AsHgNSn (P3m1) / PET-OMAD-S (machine-learned potential) / formation energy: 0.44 eV per atom
sodium lanthanum sulfide (NaLaS2) (I4_1/amd), started as Fdd2 / SevenNet-0+D3(BJ) (machine-learned potential) / formation energy: -1.98 eV per atom